DFT results

r2SCAN+D3(BJ) run on B3 MgSe (remark: without LO-TO splitting) finished: highest zone-center phonon = 279 cm⁻¹